First-principles data

The (100) surface of C15 HfNi2 in Fd-3m was studied in r2SCAN (remark: on (100), with the saddle 0.68 eV below the gas), where its energy barrier for dissociating gaseous NH<sub>3</sub> on the surface (r²SCAN) equals 0.00 eV.